When O diffusion along the coincident-site Mo(110)/TaN(0001) heterointerface (N-terminated, WC-type TaN) (15:14 lattice match, 0.4° rotation, strains of 1.4% and -0.7% in TaN) is calculated with DFT (PBEsol) (remark: the same calculation in r2SCAN missed its lab check; an idealized interface; metastable, as the host can rebuild around the defect), the segregation energy from its most stable site in bulk Mo (negative if bound) is -2.16 eV.
We ran r2SCAN meta-GGA on C diffusion along the Σ11 (332)[1-10] symmetric tilt grain boundary in bcc Mo (remark: this method missed its lab check) and found that its segregation energy from its most stable site in bulk Mo (negative if bound) is -2.14 eV.
When H diffusion along the coincidence interface of Mo(110) with Ru(0001) (domain matching at 15:16 surface unit cells, 24.7° twist, Ru carrying strains of 3% and 0.9%) is calculated with RPBE (remark: the same calculation in r2SCAN missed its lab check; an idealized interface), the segregation energy from its most stable site in bulk Mo (negative if bound) is -0.48 eV.